the reaction Cu(hfac)(vtms)* → Cu(CF3C(O)CC(CF3)O)(vtms)* + H* on Al-terminated θ-CuAl2(001) precovered with 21.9 Cu per nm², 1.83 nm² cell, hfac: hexafluoroacetylacetonate, vtms: vinyltrimethylsilane, SiC5H12 by r2SCAN+rVV10//rev-vdW-DF2 (remark: the same calculation in rev-vdW-DF2 missed its lab check on clean surfaces' barriers; the surface itself rearranges; counts from the reactant's rearranged layer; the top may be too high, as its layer is in a higher form than the reactant's; the layer is metastable) → Ea,app (from the gas-phase reactant) -1.15 eV